Simulation summary

RuIr (P-3m1), -3% biaxial strain in the (0001) plane, other dimensions held / WC / mean Fermi velocity: 5.474 10⁵ m/s
AgAuNiSn (#156), pressurized to 10 GPa / r2SCAN-L (remark: doubtful) / mean Fermi velocity: 5.986 10⁵ m/s
Hf2Sn (#139), (001)-plane biaxial strain: +3% / DFT-PBEsol / mean Fermi velocity: 3.209 10⁵ m/s / energy relative to the unstrained cell: 24.68 meV/atom / mean in-plane stress, positive in tension: 6.000 GPa
Al (#191) / SOGGA (remark: doubtful) / mean Fermi velocity: 13.89 10⁵ m/s
Heusler FeCo2Ge (Fm-3m), +1% biaxial strain in the (001) plane / DFT-PBEsol / mean Fermi velocity: 2.049 10⁵ m/s / spin polarisation near the Fermi level: -68.25 % / largest spin moment on one atom: 2.757 μB / energy relative to the unstrained cell: 1.274 meV/atom / mean in-plane stress, positive in tension: 1.816 GPa
Cu3Au-type PtCu3, (110)-plane biaxial strain: -2% / vdW-DF (remark: doubtful) / mean Fermi velocity: 6.126 10⁵ m/s
CsCl-type PdIn, (110)-plane biaxial strain: +3.6% / optB86b-vdW (remark: doubtful) / mean Fermi velocity: 9.664 10⁵ m/s
IrCo3 (#221) / DFT (LDA) / mean Fermi velocity: 3.051 10⁵ m/s / largest spin moment on one atom: 0.871 μB
L12 AgCu3 (Pm-3m) / WC (remark: doubtful) / mean Fermi velocity: 8.806 10⁵ m/s
PdBiSn (#160) / MS-PBEl (remark: doubtful) / mean Fermi velocity: 8.126 10⁵ m/s
AuBi (#194) / DFT-r2SCAN (remark: doubtful) / mean Fermi velocity: 9.945 10⁵ m/s
In2Si (Fm-3m) / DFT-PBEsol / mean Fermi velocity: 9.189 10⁵ m/s / shear modulus (Hill average): 4.36 GPa / Young's modulus (Hill average): 12.72 GPa / elastic constant C11: 62.54 GPa / elastic constant C12: 45.30 GPa / elastic constant C44: 2.66 GPa
AgPd2Zn (#123), initial structure: P4/mmm / r2SCAN+SOC (remark: doubtful) / mean Fermi velocity: 9.679 10⁵ m/s
Y2IrZn (#123) / WC (remark: doubtful) / mean Fermi velocity: 5.229 10⁵ m/s
CoAg2Cu (P4/mmm), on the lattice of CoPt2Cu / DFT-PBEsol (remark: doubtful) / mean Fermi velocity: 2.887 10⁵ m/s
PdCuIn2 (P-6m2) / HISS (remark: doubtful) / mean Fermi velocity: 9.384 10⁵ m/s